DFT results

LaIrIn5 (space group P4/mmm), r2SCAN structure
functional: HSE06 + Boltzmann transport with a constant mean free path
remark: the same calculation in r2SCAN missed its lab check
ordinary weak-field Hall coefficient at 295 K (negative if electron-like) (field along a): 1.33 ×10⁻¹⁰ m³/C
ordinary weak-field Hall coefficient at 295 K (negative if electron-like) (field along c): -5.51 ×10⁻¹⁰ m³/C
ordinary weak-field Hall coefficient at 295 K (negative if electron-like) (averaged over directions): -0.949 ×10⁻¹⁰ m³/C

YNiGa2 (space group Cmcm), r2SCAN structure, axes a < c < b
functional: LAK + Boltzmann transport with a constant relaxation time
remark: the same calculation in r2SCAN missed its lab check on Hall coefficients for a constant mean free path; so anisotropic that a polycrystal's value can lie far from the mean
ordinary weak-field Hall coefficient at 295 K (negative if electron-like) (field along a): 0.799 ×10⁻¹⁰ m³/C
ordinary weak-field Hall coefficient at 295 K (negative if electron-like) (field along b): 2.96 ×10⁻¹⁰ m³/C
ordinary weak-field Hall coefficient at 295 K (negative if electron-like) (field along c): 3.79 ×10⁻¹⁰ m³/C
ordinary weak-field Hall coefficient at 295 K (negative if electron-like) (averaged over directions): 2.52 ×10⁻¹⁰ m³/C

Nb4CuSi (space group P4/mcc), geometry optimized at the r²SCAN level
functional: r²SCAN+SOC + Boltzmann transport with a constant relaxation time
remark: the same calculation in r2SCAN missed its lab check on Hall coefficients for a constant mean free path; the mean Hall coefficient's sign depends on the scattering that is assumed; so anisotropic that a polycrystal's value can lie far from the mean
ordinary weak-field Hall coefficient at 295 K (negative if electron-like) (field along a): -2.86 ×10⁻¹⁰ m³/C
ordinary weak-field Hall coefficient at 295 K (negative if electron-like) (field along c): 0.799 ×10⁻¹⁰ m³/C
ordinary weak-field Hall coefficient at 295 K (negative if electron-like) (averaged over directions): -1.64 ×10⁻¹⁰ m³/C

YB6 (space group Pm-3m), r2SCAN structure
functional: PBEsol + Boltzmann transport with a constant relaxation time
remark: the same calculation in r2SCAN missed its lab check on Hall coefficients for a constant mean free path
ordinary weak-field Hall coefficient at 295 K (negative if electron-like): -3.73 ×10⁻¹⁰ m³/C

LiIn (space group Fd-3m), geometry optimized at the r²SCAN level
functional: r²SCAN + Boltzmann transport with a constant relaxation time
remark: this method missed its lab check on Hall coefficients for a constant mean free path; the lattice has imaginary phonons at 295 K in one or more functionals; the mean Hall coefficient's sign depends on the scattering that is assumed
ordinary weak-field Hall coefficient at 295 K (negative if electron-like): 44.8 ×10⁻¹⁰ m³/C

A15 Nb3Ga, geometry optimized at the r²SCAN level
functional: r²SCAN+SOC + Boltzmann transport with a constant mean free path
remark: the same calculation in r2SCAN missed its lab check; the lattice has imaginary phonons at 295 K in one or more functionals; the mean Hall coefficient's sign depends on the scattering that is assumed
ordinary weak-field Hall coefficient at 295 K (negative if electron-like): -0.904 ×10⁻¹⁰ m³/C

LuAg2 (space group I4/mmm)
functional: r²SCAN + Boltzmann transport with electron-phonon scattering
remark: this method missed its lab check on Hall coefficients for a constant mean free path
ordinary weak-field Hall coefficient at 295 K (negative if electron-like) (field along a): -3.18 ×10⁻¹⁰ m³/C
ordinary weak-field Hall coefficient at 295 K (negative if electron-like) (field along c): 0.998 ×10⁻¹⁰ m³/C
ordinary weak-field Hall coefficient at 295 K (negative if electron-like) (averaged over directions): -1.79 ×10⁻¹⁰ m³/C
phonon-limited Hall mobility at 295 K (from the means over directions): 24 cm²/(V s)

CaZn2Ge2 (space group I4/mmm), geometry optimized at the r²SCAN level
functional: r²SCAN+SOC + Boltzmann transport with a constant mean free path
remark: the same calculation in r2SCAN missed its lab check; a component's sign depends on the scattering that is assumed
ordinary weak-field Hall coefficient at 295 K (negative if electron-like) (field along a): 2.16 ×10⁻¹⁰ m³/C
ordinary weak-field Hall coefficient at 295 K (negative if electron-like) (field along c): -1.01 ×10⁻¹⁰ m³/C
ordinary weak-field Hall coefficient at 295 K (negative if electron-like) (averaged over directions): 1.10 ×10⁻¹⁰ m³/C

NbRu (space group P4/mmm), geometry optimized at the r²SCAN level
functional: r²SCAN+SOC + Boltzmann transport with a constant mean free path
remark: the same calculation in r2SCAN missed its lab check; the lattice has imaginary phonons at 295 K in one or more functionals; the mean Hall coefficient's sign depends on the scattering that is assumed
ordinary weak-field Hall coefficient at 295 K (negative if electron-like) (field along a): -0.424 ×10⁻¹⁰ m³/C
ordinary weak-field Hall coefficient at 295 K (negative if electron-like) (field along c): -0.582 ×10⁻¹⁰ m³/C
ordinary weak-field Hall coefficient at 295 K (negative if electron-like) (averaged over directions): -0.477 ×10⁻¹⁰ m³/C

TiRuGe (space group Ima2), r2SCAN structure, axes c < a < b
functional: r²SCAN + Boltzmann transport with a constant relaxation time
remark: this method missed its lab check on Hall coefficients for a constant mean free path; so anisotropic that a polycrystal's value can lie far from the mean
ordinary weak-field Hall coefficient at 295 K (negative if electron-like) (field along a): -6.52 ×10⁻¹⁰ m³/C
ordinary weak-field Hall coefficient at 295 K (negative if electron-like) (field along b): 9.42 ×10⁻¹⁰ m³/C
ordinary weak-field Hall coefficient at 295 K (negative if electron-like) (field along c): -6.31 ×10⁻¹⁰ m³/C
ordinary weak-field Hall coefficient at 295 K (negative if electron-like) (averaged over directions): -1.14 ×10⁻¹⁰ m³/C

AuGa (space group Pnma), crystal structure from r2SCAN, cell edges b, a, c in order of increasing length
functional: HSE06 + Boltzmann transport with a constant mean free path
remark: the same calculation in r2SCAN missed its lab check; so anisotropic that a polycrystal's value can lie far from the mean
ordinary weak-field Hall coefficient at 295 K (negative if electron-like) (field along a): 0.301 ×10⁻¹⁰ m³/C
ordinary weak-field Hall coefficient at 295 K (negative if electron-like) (field along b): -1.45 ×10⁻¹⁰ m³/C
ordinary weak-field Hall coefficient at 295 K (negative if electron-like) (field along c): -0.363 ×10⁻¹⁰ m³/C
ordinary weak-field Hall coefficient at 295 K (negative if electron-like) (averaged over directions): -0.504 ×10⁻¹⁰ m³/C

Pt3In7 (space group Im-3m), geometry optimized at the r²SCAN level
functional: HSE06 + Boltzmann transport with a constant relaxation time
remark: the same calculation in r2SCAN missed its lab check on Hall coefficients for a constant mean free path; the mean Hall coefficient's sign depends on the scattering that is assumed
ordinary weak-field Hall coefficient at 295 K (negative if electron-like): -1.40 ×10⁻¹⁰ m³/C